Crystal; Symmetry; System; Theory; Remark; Result
zincblende InP; -; Sn_In–Mg_In, charge 0, atom: Mg with 4 P at 2.50 to 2.55 Å, part of the defect; HSE06 ΔSCF on r2SCAN geometries; "such values missed their lab check, which had only other elements; one k-point can split like atoms by about 0.3 eV; the frozen core may make Mg's shifts 10 to 20% too large"; Mg 2p core-level binding energy shift relative to substitutional Mg on the In site in charge state -1 0.32 eV
h-BN; P63/mmc; C on B's site next to Mg on B's site, at the measured lattice, charge 0, atom: Mg with 4 N at 1.88 to 2.20 Å, part of the defect; HSE06 ΔSCF on r2SCAN geometries; "such values missed their lab check, which had only other elements; the frozen core may make Mg's shifts 10 to 20% too large"; Mg 2p core-level binding energy shift relative to substitutional Mg on the B site in charge state -1 1.35 eV